Calculated properties

| compound | space group | system | method | remark | result |
|---|---|---|---|---|---|
| Hf-site vacancy at the Hf/Si-terminated surface of the FeB-type HfSi(110) slab | - | ideal cut | RPBE | the same calculation in r2SCAN missed its lab check on pure metals' adatoms; another, rearranged cut of this plane is lower; this ideal face wouldn't be stable in equilibrium | migration barrier along [001] 3.51 eV |
| α-Al2O3 | R-3c | C migration by the vacancy mechanism, path: the lowest for long-range travel, on O's site, paired with a vacancy of O, charge -2 | PBEsol | not checked against measurements | migration energy 4.49 eV |
| diffusion of the Si vacancy in bulk C11b WSi2 | - | - | PBEsol | not checked against measurements | Em 0.67 eV |
| Si (silicon) | - | B hopping between interstitial positions, path: the lowest for long-range travel, charge -1 | HSE06 | - | migration energy 0.66 eV |
| diffusion of the Al vacancy along the coincidence interface of NiAl(110) with Si-terminated 3C-SiC(111) | - | matched at 10:14 surface cells, rotated by 10.9°, SiC strained by 1.4% and -0.6% | RPBE | the same calculation in r2SCAN missed its lab check; an idealized interface | migration barrier along [001] 1.69 eV; migration barrier along [1-10] 1.50 eV; lowest activation energy for migration along the boundary minus that in the bulk -0.14 eV; migration barrier in the easiest direction minus the bulk's, plus the segregation energy -0.58 eV |
| WN (tungsten mononitride) | #221 | Mn hopping between interstitial positions | optB86b-vdW on r2SCAN geometries | not checked against measurements; a lower path may be missing | migration barrier in all three dimensions 5.45 eV; E_sol of Mn at the highest saddle point (μ_Mn = E_bulk) 5.38 eV |
| Zr4Al3 intermetallic | #191 | missing Al atom (VAl) | PBEsol | the same calculation in r2SCAN missed its lab check on diffusion in compounds | migration barrier in the basal plane 1.04 eV; sum of defect formation energy and basal-plane migration barrier, stoichiometric crystal at 300 °C 3.09 eV |
| the Ti vacancy on Si/Ti-terminated Mn5Si3-type Ti5Si3(10-10) | - | ideal cut, lowest-energy termination | PBEsol | the same calculation in r2SCAN missed its lab check on pure metals' adatoms | migration barrier along [001] 0.76 eV; effective diffusion barrier along [001], formation energy plus migration barrier, stoichiometric crystal at 300 °C 2.53 eV |
| ZrC (zirconium monocarbide) | #225 | Ru hopping between interstitial positions | optB86b-vdW on r2SCAN geometries | not checked against measurements | migration barrier in all three dimensions 0.73 eV; E_sol of Ru at the highest saddle point (μ_Ru = E_bulk) 8.38 eV |
| diffusion of the Al self-interstitial along the Σ5 (310)[001] symmetric tilt grain boundary in θ-CuAl2 | - | - | PBEsol | not checked against measurements; may depend on the cell's width | migration barrier along [001] 1.04 eV; migration barrier along [1-30] 1.39 eV |
| ZrN (zirconium mononitride) | #225 | Al hopping between interstitial positions | PBEsol on r2SCAN geometries | not checked against measurements | migration barrier in all three dimensions 2.19 eV; E_sol of Al at the highest saddle point (μ_Al = E_bulk) 10.33 eV |
| Ru2Al3 intermetallic | #139 | Ru_Al–V_Al defect complex | r2SCAN | this method missed its lab check on diffusion in compounds; its lowest form is Ru vacancy plus 2 × Ru on Al's site; a lower path may exist; uses lower magnetic states in which it wasn't relaxed | Em along c 2.67 eV; activation energy for diffusion along c (formation + migration), stoichiometric crystal at 300 °C 6.41 eV; saddle-point energy relative to the unreconstructed defect, along c 2.43 eV |
| ZnO (zinc(II) oxide) | - | Co hopping between interstitial positions, path: the lowest for long-range travel within one plane, charge +2 | HSE06 | a doubtful electronic state; not checked against measurements | migration energy 0.70 eV |
| 4H-silicon carbide | #186 | vacancy-mediated O diffusion on the C sublattice, path: the lowest for long-range travel within one plane, charge 0 | HSE06 | not checked against measurements | migration energy 3.27 eV |
| Si adatom on Si-terminated fluorite CoSi2(311) | - | ideal cut, lowest-energy termination | r2SCAN | this method missed its lab check on pure metals' adatoms; this ideal face wouldn't be stable in equilibrium | migration barrier along [0-11] 0.79 eV; hopping barrier across [0-11] 1.04 eV |
| TiSi2 (titanium disilicide) | #70 | V_TiV_Si, with a the shortest axis and c the longest | RPBE | the same calculation in r2SCAN missed its lab check on diffusion in compounds; a lower path may exist | energy barrier for migration in the a direction, Em 1.45 eV; total activation enthalpy of diffusion along [100], ΔHf + ΔHm, at stoichiometry and 300 °C 5.61 eV; b-axis migration barrier 1.45 eV; activation energy for diffusion along b (formation + migration), stoichiometric crystal at 300 °C 5.61 eV; Em along c 1.45 eV; activation energy for diffusion along c (formation + migration), stoichiometric crystal at 300 °C 5.61 eV |
| Al adatom on Al/La-terminated C15 Al2La(111) | - | top atoms shifted to the lowest form found in the cut's own cell | PBEsol | the same calculation in r2SCAN missed its lab check on pure metals' adatoms | migration energy 1.31 eV; activation energy for diffusion (formation + migration), stoichiometric crystal at 300 °C 1.53 eV |
| V_Al on the Al-terminated D0_22 Al3V(101) surface | - | ideal cut, lowest-energy termination | PBEsol | the same calculation in r2SCAN missed its lab check on pure metals' adatoms; a lower form of the defect may exist; this ideal face wouldn't be stable in equilibrium | migration barrier along [010] 0.70 eV; effective diffusion barrier along [010], formation energy plus migration barrier, stoichiometric crystal at 300 °C 1.07 eV; hopping barrier across [010] 0.96 eV; sum of formation and migration energies for diffusion across [010], stoichiometric composition at 300 °C 1.33 eV |
| TiN (titanium mononitride) | #225 | Ag diffusion by exchange with a vacancy, on N's site, paired with a vacancy of N | RPBE on r2SCAN geometries | not checked against measurements; activation energies built on it missed their lab check | migration barrier in all three dimensions 3.15 eV; E_saddle,max (solute hops) − E_min (solute–vacancy pair) 1.80 eV |
| Cu (copper) | - | vacancy-mediated Zr diffusion on the Cu sublattice, path: the lowest for long-range travel | r2SCAN | - | migration energy 0.87 eV |
| Mo2C (dimolybdenum carbide) | #60 | Co hopping between interstitial positions, axes a < c < b | RPBE on r2SCAN geometries | not checked against measurements; a lower path may be missing | activation energy for migration within the (010) plane 1.03 eV; migration barrier in all three dimensions 1.22 eV; E_sol of Co at the highest saddle point (μ_Co = E_bulk) 4.41 eV |
| diffusion of the interstitial C along the coincidence interface of tetragonal WSi2(110) with Ti-terminated TiN(111) | - | matched at 4:9 surface cells, rotated by 0.2°, TiN strained by 1.2% and 0.4% | PBEsol | the same calculation in r2SCAN missed its lab check; an idealized interface | migration barrier along [-111] 1.95 eV; migration activation energy in-plane, at right angles to [-111] 1.95 eV; lowest activation energy for migration along the boundary minus that in the bulk 1.03 eV; migration barrier in the easiest direction minus the bulk's, plus the segregation energy -2.56 eV |
| ruthenium vacancy at the aluminum-terminated (210) face of RuAl in the CsCl structure | - | ideal cut, lowest-energy termination | RPBE | the same calculation in r2SCAN missed its lab check on pure metals' adatoms; uses lower magnetic states in which it wasn't relaxed | migration barrier along [001] 1.60 eV; effective diffusion barrier along [001], formation energy plus migration barrier, stoichiometric crystal at 300 °C 2.13 eV |
| MoN (molybdenum mononitride) | #62 | Ru diffusion by exchange with a vacancy, on Mo's site, paired with a vacancy of Mo, axes b < c < a | optB86b-vdW on r2SCAN geometries | not checked against measurements; the perfect host can distort, which makes this less sure; a lower path may be missing; activation energies built on it missed their lab check | migration energy along [010] 2.97 eV; upper bound on Em for in-plane migration in (100) 3.06 eV; upper limit on the migration energy for diffusion in all three dimensions 3.16 eV; E_saddle,max (solute hops) − E_min (solute–vacancy pair) 2.62 eV |